Calculated properties

BaSrHfZrO6 [F-43m], on the lattice of BaSrHfTiO6 | r2SCAN | calculated lowest direct bandgap: 4.218 eV
Y3TaO7 [C2221], +3.38% shear strain between [010] and [001] | LDA | calculated lowest direct bandgap: 3.655 eV
CuPt-ordered Ga2PAs [R3m], under biaxial strain of +1% in the (0001) plane | PBE0@PBE | calculated lowest direct bandgap: 2.301 eV [measured: GaP0.5As0.5 (alloy, F-43m): smallest direct gap 2.04 eV (polycrystal, 1e+17 carriers per cm³, 300 K, electroreflectance)]
SrMgSe2 [P4/mmm] | r2SCAN | calculated lowest direct bandgap: 1.542 eV
HfZr2TiO8 [Pm], uniaxial [100] strain of +3.6% | HSE03 | calculated lowest direct bandgap: 4.808 eV
YTeCl [P6_3mc], cell parameters taken from BiTeCl | PBE0@PBE | calculated lowest direct bandgap: 3.793 eV
AlBN2 [Pmc21], +3% uniaxial strain along [100], other dimensions held | HSE06@PBE | calculated lowest direct bandgap: 5.770 eV
Lu4O3Te3 [Cm] | r²SCAN+D3(BJ) | calculated lowest direct bandgap: 1.337 eV